Simulation summary

HSE06 with spin-orbit coupling gives In3AlGeSiAs4 [Cm] (donors: 10, acceptors: 10, bias: 0.3) a calculated offset of the lowest direct gap above the band gap of 0.00 eV and a conduction-band density of states mass md* on the n-type side of 0.17 mₑ.
PBEsol gives Hf2SiSe [P63/mmc] a formation energy per atom of -0.80 eV/atom.
Meep, on r2SCAN predicts that AlCo₂Si [No. 225] has a 248 nm extinction ratio as a wire-grid polarizer of 41.0 dB and a TM transmittance of the wire-grid polarizer at 248 nm of 41 %.
r2SCAN, for one domain at 0 K gives 2H-carborundum an absolute value of the piezoelectric charge constant d33 along the c axis of 0.6 pC/N.
As measured, BeS (sphalerite, F-43m) has a formation enthalpy of -56.1 kcal/mol (powder). r2SCAN gives beryllium sulphide [No. 186] a formation energy per atom of -1.22 eV/atom.
r2SCAN gives the (01-13) surface of AgZn7Al4 [P-3m1] a surface energy σ of 0.76 J m⁻².
r2SCAN predicts that Si₂O₃Br₂ [No. 146] has a V/N of 21.1 Å³ per atom.
r2SCAN+U predicts that NiZn₂O₄ [No. 74] has a V/N of 10.1 Å³ per atom.
r2SCAN with the gap of HSE06, with independent particles gives ZrOS [P213] a largest principal refractive index at 532 nm of 2.71.
r2SCAN gives Ti3P-type Nb₃Si [No. 86] a formation energy per atom of -0.48 eV/atom.
PBEsol gives LiK₈Te [No. 156] an intrinsic resistivity at 300 K of 11.7 μΩ·cm.
r2SCAN gives Pt₃Mg₃Ge₄ [No. 229] a spectral width of the hyperbolic region of 0.00 eV, a chroma C* of 4, a CIE L* of 80, an a* value of 0.00, a b* color value (+ yellow, − blue) of -4 and a smallest principal value of ħω_p of 3.31 eV.
Meep, on r2SCAN gives Nb₂BaNaO₆ [No. 225] a 248 nm extinction ratio as a wire-grid polarizer of 23.2 dB and a TM transmittance of the wire-grid polarizer at 248 nm of 50 %.
PBEsol gives ScTe₃ [No. 63] a formation energy per atom of -0.74 eV/atom.
HSE06 gives Al₅Sc₃O₁₂ [No. 146] a calculated energy gap of 6.92 eV.
r2SCAN gives a (110)-oriented Al₃Sr₂ surface [No. 43] a surface energy σ of 0.72 J m⁻².
phonons alone in r2SCAN, at 300 K gives Hg₃Mg₅ [No. 193] a r2SCAN electron mean free path at 300 K of 13.3 nm.
r2SCAN gives BeZr₂B₃ [No. 191] a r2SCAN square-wire resistivity ρ (w = 8 nm, T = 300 K) of 24.9 μΩ·cm.
a thermal average over PBEsol's bands (fitted to HSE06's) gives CdZn3Se4 [P63mc] (carriers: electrons) a m*_cond (electrons, HSE06 bands) of 0.140 mₑ.
r2SCAN gives CsTi6Ge4Si2Te6 [Fmmm] a formation energy per atom of -0.71 eV/atom.
r2SCAN gives La₂SO₁₀Se₂ [No. 15] a bulk modulus B of 57 GPa.
r2SCAN gives the (010) surface of Gd4Ti3O12 [P-1] an ionisation energy of 5.59 eV.
r2SCAN predicts that TiGe [Pnma] has a V/N of 16.0 Å³ per atom.
Boltzmann equation in r2SCAN+rVV10 gives aluminium monotelluride [No. 194] (temperature: 300) an isotropic average of the lattice thermal conductivity tensor at 300 K (Boltzmann transport, r2SCAN meta-GGA) of 16.90 W m⁻¹ K⁻¹, a minimum over directions of the lattice thermal conductivity κl at 300 K from r2SCAN Boltzmann transport of 1.78 W m⁻¹ K⁻¹, a max/min LTC anisotropy at 300 K (DFT-r2SCAN + BTE) of 13.75, a mean fractional phonon linewidth at T = 300 K from r²SCAN Boltzmann transport calculations of 0.51 % and an off-diagonal fraction κOD/κL at 300 K (BTE, r2SCAN) of 0.31 %.